Compound, Symmetry, Theory, Mean separation ⟨d⟩ between bismuth and its 13 closest neighbors [Å], Mean separation ⟨d⟩ between antimony and its 13 closest neighbors [Å]
Ti2BiSb, P21, DFT (r2SCAN), 3.156, 3.145